* CaThSe₂ [R3m]: r²SCAN ρ 6.77 g/cm³, cohesion energy 5.22 eV per atom, N(EF) 0.09 per eV per atom
* IrI₂Cl [C2/m]: r²SCAN+rVV10 ρ 6.68 g/cm³, energy above the convex hull of competing phases 18 meV per atom, cohesion energy 3.32 eV per atom
* InOBr [Pmmn]: vdW-DF-cx ρ 5.38 g/cm³, energy above the convex hull of competing phases 0 meV per atom
* Zr₂Be₂GeSi [P6̄m2]: r²SCAN+rVV10 ρ 5.65 g/cm³, energy above the convex hull of competing phases -2 meV per atom, cohesion energy 5.54 eV per atom, N(EF) 0.10 per eV per atom